At the r2SCAN+D3(BJ) level, As substituting for N in SrNbNO2 (space group Ima2) (1 in 6) shows an energy of substitution of 3.61 eV.